Simulation summary

r²SCAN run on Ca2Ru2Al (space group Immm) finished: single-crystal elastic constant C44 = 31.5 GPa, single-crystal elastic constant C55 = 32.3 GPa, single-crystal elastic constant C66 = 45.2 GPa
r²SCAN run on Ti4Ru7Sb6 (space group Im-3m) finished: R(450 nm) = 53 %, R(550 nm) = 57 %, R(633 nm) = 52 %, R(650 nm) = 51 %
HSE06 run on KGaCl4 (space group Pnna) finished: calculated Eg^dir = 5.95 eV, calculated band gap including spin-orbit coupling = 5.95 eV
r²SCAN run on CuAg8Zn2 (space group C2/m) finished: volume = 16 Å^3/atom
HSE06 run on VOF3 (space group P1) finished: calculated band-gap energy = 4.9 eV
r2SCAN+rVV10 run on Sc2SnTe4 (space group C2/m) finished: single-crystal elastic constant C11 = 57.8 GPa, single-crystal elastic constant C12 = 27.9 GPa, single-crystal elastic constant C13 = 25.2 GPa, single-crystal elastic constant C22 = 72.3 GPa, single-crystal elastic constant C23 = 23.4 GPa, single-crystal elastic constant C33 = 72.2 GPa
r²SCAN run on Ba2PtAu (space group Fm-3m) finished: interband part of Im ε(ω) at a photon energy of 3 eV = 12, interband part of Im ε(ω) at a photon energy of 5 eV = 7.0
r²SCAN run on Hf2Au3 (space group I4/mmm) finished: Hf-5d N(EF) per eV per Hf atom = 1.26, Au-5d N(EF) per eV per Au atom = 0.12
r2SCAN+rVV10 run on Tl4Br3F2 (space group C2/m) finished: thallium 6s occupation number per atom = 1.8, EF-referenced center of mass of the occupied Tl 6s partial DOS = -3.45 eV, thallium 6p occupation number per atom = 0.7, EF-referenced center of mass of the occupied Tl 6p partial DOS = -2.98 eV, bromine 4p occupation number per atom = 5.3, EF-referenced center of mass of the occupied Br 4p partial DOS = -2.17 eV
r2SCAN+rVV10 run on Ca2Ni (space group C2/m) finished: nickel 3d occupation number per atom = 9.2, EF-referenced center of mass of the occupied Ni 3d partial DOS = -1.47 eV
r2SCAN+rVV10 run on Tl3AsSeS3 (space group P6_3) finished: mean Bader basin volume V_Bader of Tl = 35.1 Å³, mean Bader basin volume V_Bader of As = 14.4 Å³, mean Bader basin volume V_Bader of Se = 28.6 Å³, mean Bader basin volume V_Bader of S = 27.9 Å³
HSE06 run on V2Ru3Ge2 (space group R3m) finished: calculated band-gap energy = 0.8 eV
r²SCAN run on ThHg2Cd (space group Fm-3m) finished: thorium 6d occupation number per atom = 3.6, EF-referenced center of mass of the occupied Th 6d partial DOS = -2.68 eV, thorium 5f occupation number per atom = 0.6, EF-referenced center of mass of the occupied Th 5f partial DOS = -1.52 eV, mercury 5d occupation number per atom = 9.8, EF-referenced center of mass of the occupied Hg 5d partial DOS = -7.94 eV
r2SCAN+rVV10 run on Cs3Np3SnSe8 (space group R-3m) finished: mean Bader basin volume V_Bader of Cs = 38.6 Å³, mean Bader basin volume V_Bader of Np = 21.9 Å³, mean Bader basin volume V_Bader of Sn = 20.6 Å³, mean Bader basin volume V_Bader of Se = 37.5 Å³
r²SCAN run on IrPd4Pt4 (space group I4/mmm) finished: volume = 15 Å^3/atom
r²SCAN run on LaY12Co6 (space group Im-3) finished: volume = 26 Å^3/atom
r²SCAN run on Y2Ga2Al (space group C2/m) finished: ρλ figure of merit along the worst transport axis = 33.8 ×10⁻¹⁶ Ω m², charge-current spin polarization Pj = 13 %
r2SCAN+U shifted to the HSE06 gap run on Sr2LuFeO6 (space group Fm-3m) finished: long-wavelength limit of the optical refractive index n∞ = 2.48, high-frequency dielectric constant ε∞ = 6.13, optical constant n at 589 nm = 2.79, photon energy hν at the 1 per micron onset of direct absorption = 2.73 eV, calculated energy difference ΔE (absorption onset minus band gap) = 0.20 eV, photon energy hν at the 10 per micron onset of direct absorption = 2.86 eV
r2SCAN+rVV10 run on SrSn4Se8 (space group R-3m) finished: tin 5s occupation number per atom = 1.4, EF-referenced center of mass of the occupied Sn 5s partial DOS = -7.69 eV, tin 5p occupation number per atom = 2.0, selenium 4p occupation number per atom = 4.6, EF-referenced center of mass of the occupied Se 4p partial DOS = -3.12 eV
r²SCAN run on CrRuGa (space group I4mm) finished: minimum Ru–Ga interatomic distance = 2.58 Å, minimum Cr–Ru interatomic distance = 2.61 Å
r²SCAN run on Ta2VMn3 (space group P6_3/mmc) finished: volume = 14 Å^3/atom
r²SCAN run on Tl2CuF8 (space group C2/m) finished: hole mass 24° off [101] = 2.0 mₑ, hole effective mass along the b axis = 4.1 mₑ
r²SCAN run on Ba2Mg17 (space group R-3m) finished: shear modulus = 22.7 GPa, Young modulus = 55.2 GPa, Poisson's ratio = 0.22, crystallographic density Dx = 2.26 g cm⁻³, modulus of hydrostatic compression = 32.3 GPa, universal anisotropy = 0.09
r2SCAN + spin-orbit coupling run on K3HgMn2Cl9 (space group P-3m1) finished: magnetocrystalline anisotropy energy per unit volume = -0.0089 MJ/m³, magnetocrystalline anisotropy energy = -0.011 meV per magnetic atom